DFT results

Q: What does DFT (PBEsol) give for the band of the rock of CH3 bonded to Si (the 3rd highest in wavenumber of 3 such; one mode per cell) at the reacting site after the step O-H* + SiMe3Cl → O-SiMe3* + HCl on hydroxylated (-111) face of monoclinic-phase HfO2 with singly coordinated OH at 2.3 nm⁻² and bridging OH at 2.3 nm⁻² (in-plane cell area of 1.3 nm²) (remark: not checked against measurements; the product may have lower forms)?
A: The infrared band strength per cell for out-of-plane polarisation is 0.0 km/mol.

Task: estimate the DFT (PBEsol) result for the band of the C-H stretch of CH2 bonded to two C (mixed with the symmetric C-H stretch of CH2 bonded to two C; one mode per cell) at the reacting site after the step O-H* + Ir(EtCp)(cod) → O-Ir(cod)* + EtCpH (cod = 1,5-cyclooctadiene) on hydroxylated α-cristobalite SiO2(101) (single silanols, 4.9 OH/nm²) (in-plane cell area of 1.6 nm²) (remark: not checked against measurements; another conformer than in r2SCAN+rVV10; the product may have lower forms).
Answer: infrared band strength per cell for out-of-plane polarisation 3.6 km/mol

Q: What does rev-vdW-DF2 give for the band of the C-C stretch of CH bonded to two C and Ru (the higher in wavenumber of 2 such; 2 modes per cell) at the reacting site after the step RuCp2 → Ru(C5H5)* + C5H5* on clean Rh(111) (in-plane cell area of 1.0 nm²) (remark: not checked against measurements; the product may have lower forms)?
A: The infrared band strength per cell for out-of-plane polarisation is 0.2 km/mol.

Q: What does r²SCAN+rVV10 give for the band of the twist of SiH2 bonded to Ge and Si (mixed with the rock of SiH3 bonded to Si; one mode per cell) at the reacting site after the step Si2H6(g) → Si2H5* + H* (at neighbouring atoms of two dimers in one row (bare Si and bare Ge)) on bare silicon (001) surface with a 2×1 reconstruction (in-plane cell area of 2.4 nm²) (remark: not checked against measurements; the product may have lower forms)?
A: The infrared band strength per cell for out-of-plane polarisation is 1.7 km/mol.